First-principles data

When a C atom (in a molecule with no bond to the surface; bonded to 3 H and S) of intact adsorbed MeSO3H on amorphous HfO2 with 6.7 OH per nm² (coverage 0.84 per nm²) is calculated with r2SCAN ΔSCF on r2SCAN+rVV10 geometries (remark: not checked against measurements; one small patch, and a learned potential made the glass; at best metastable, as a reacted form is lower), the ΔE$_{B}$(C 1s) relative to gas-phase MeSO3H (C bound to 3 H and S) is -1.82 eV, the initial-state part of the C 1s shift (relative to C bonded to 3 H and S in gaseous MeSO3H) is -0.60 eV and the final-state (screening) part of the C 1s shift (relative to C bonded to 3 H and S in gaseous MeSO3H) is -1.22 eV.